Calculated properties

Formula	Space group	System	Functional	Remark	Result
amorphous In-Zn oxide (In:Zn = 1:2)	-	Zn atom (bonded to 4 O; 3.38 Å from the defect) at interstitial H (charge -1; as a hydroxyl; nearest metals Zn at 2.5 Å, Zn at 2.7 Å, In at 2.8 Å, Zn at 2.8 Å and In at 3.1 Å)	r2SCAN meta-GGA	not checked against measurements; a learned potential made the glass; it may ionize in a larger cell; metals trap two of the electrons, and in HSE06 such forms are almost never as stable as charge +1; includes a lasting rearrangement of the glass; without the cell's charged background, about 0.2 eV higher per unit of positive charge; with the core hole its sign may differ	Zn 1s binding energy shift without final-state effects, relative to the Zn average in the defect-free film 0.04 eV; initial-state Zn 1s core-level binding energy shift relative to the same atom in the defect-free structure 0.16 eV
gaseous AlMe2(OH2)	-	name: aquadimethylaluminium	binary-encounter-Bethe (BEB) theory on G0W0 levels//ωB97X-D3(BJ)	not checked against measurements	electron-impact total ionization cross section (TICS) at 8 eV 0.517 Å²; electron-impact total ionization cross section (TICS) at 10 eV 1.13 Å²; electron-impact total ionization cross section (TICS) at 12 eV 1.92 Å²; electron-impact total ionization cross section (TICS) at 15 eV 3.60 Å²; electron-impact total ionization cross section (TICS) at 20 eV 6.55 Å²; electron-impact total ionization cross section (TICS) at 30 eV 10.4 Å²
Al₃O₃N with an amorphous structure	-	reaction Al-N + H2 → Al-H + H-N of one molecule with one Al-N bond, for cleavage of one typical Al–N bond of length 1.97 Å, Al center bound to 3 O and 2 N, departing N bound to 4 Al, angles at N of 88°, 98° and 124° to the bond	r²SCAN+rVV10	a learned potential made the glass	computed Eg (Γ point, unreacted cell without the molecule) 3.90 eV; computed zone-center band gap of the supercell with the intact molecule next to the reaction site 3.91 eV; computed Γ-point band gap of the cell at the transition state 3.26 eV; computed HOMO–LUMO gap of the product cell at Γ 3.81 eV
cubic BAs	F4̄3m, No. 216	beryllium–vacancy complex (BeB–VB), most stable geometry for each charge state	HSE06 hybrid DFT	the spin is unsure; not checked against measurements	V_rel (q = -1, EF = VBM) 2.1 Å3; relaxation volume in charge state -1 with the Fermi level at the conduction band minimum 3.2 Å3; minimum dE_f/dε over defect orientations for biaxial tensile strain in the (001) plane, q = -1, EF at the VBM -119 meV/%; biaxial strain coefficient of the defect formation energy ((001) plane, tensile positive), highest value over all orientations, charge state -1, Fermi energy at the valence-band edge 150 meV/%; dE_f/dε for uniaxial stress ∥ [110] (ε > 0 in tension, q = -1, EF = E_VBM, min. over orientations) -63 meV/%; maximum strain derivative of the defect formation energy over orientations, uniaxial tension along [110], charge state -1, Fermi level at the VBM 154 meV/%
gaseous 4-ClC6H4NH2	-	name: 4-chloroaniline	binary-encounter-Bethe (BEB) theory on G0W0 levels//ωB97X-D3(BJ)	this method missed its lab check	peak value of the total electron ionisation cross-section Q_ion 19.8 Å²
GaN	-	calcium–silicon complex (CaGa–SiGa), charge +1, spin 1/2, about C1 symmetry, nucleus: N with 4 Ga at 1.93 to 1.96 Å, 2.89 Å from the atom with the most spin	r²SCAN on HSE06 geometries	-	quadrupolar coupling constant CQ for nitrogen-14 0.32 MHz; Voronoi spin population of the atom 0.070 electrons
Al₂SbAs	P4̄m2, No. 115	manganese incorporated on the aluminum sublattice (MnAl), ordered alloy	HSE06 hybrid DFT	-	Mn–As nearest-neighbour bond length for charge 0 2.53 Å; Δr(Mn) from the lattice site, q = 0 0.15 Å; Mn–As nearest-neighbour bond length for charge -1 2.55 Å; Δr(Mn) from the lattice site, q = -1 0.11 Å
adsorbed SiH₃ on Mo(110) (cyclopentadienyl precoverage 2.3 nm⁻²)	-	in-plane cell area 1.75 nm²	rev-vdW-DF2	-	adsorbate net charge from Bader charge analysis -0.62 e; ΔΦ_ads 0.19 eV; wavenumber of the stiffest harmonic adsorbate mode 2050 cm-1
dissociation of adsorbed SiH₂I₂ into SiH₂I* and I* on Si-terminated WSi₂(112) (tetragonal phase) bearing 9.6 CO per nm²	-	in-plane cell area 1.24 nm²	RPBE//rev-vdW-DF2	the layer has a lower arrangement that the search missed; the barrier may be too high, as the path starts above the reactants' lowest state; the surface itself rearranges; counts from the reactant's rearranged layer; the top may be too high, as its layer is in a higher form than the reactant's; the search may have missed a lower arrangement of the layer; may include a further rebuilding of the surface; the layer is metastable; only an estimate, as no saddle converged; it binds differently on the clean surface	transition-state energy relative to that on the clean surface, both referenced to the gas phase 1.45 eV
H₂O* → OH* + H* on Ru(0001) precovered with 11.8 F/nm²	-	in-plane cell area 1.02 nm²	rev-vdW-DF2	the barrier may be too high, as the path starts above the reactants' lowest state	breaking O-H bond distance at the TS 1.41 Å; ν_imag of the transition state (magnitude, slab frozen) 1275 cm-1; net QTAIM charge on the adsorbate in the transition state -0.12 e; zero-point energy contribution to the forward activation barrier -0.22 eV
ZrO₂ in the antipolar Pbca structure, dual-substituted on the cation sublattice with 6.25% Mg and 12.5% Nb	-	stress-free, Zr₂₆Nb₄Mg₂O₆₄ SQS supercell, one configuration	HSE06 on r²SCAN+rVV10 geometries	not checked against measurements	computed energy band gap (counting any defect levels) 4.20 eV
substitutional Sn on the Ni site at the Σ3 (111)[11̄0] symmetric tilt grain boundary of CsCl-type NiAl	-	solute concentration at the boundary of 1 atom/0.57 nm²	DFT (PBEsol)	not checked against measurements; the fracture surfaces are metastable	solute-induced change in the work of separation per solute atom in the Rice-Wang model, lowest-energy site on either fracture surface (negative = embrittling) -2.86 eV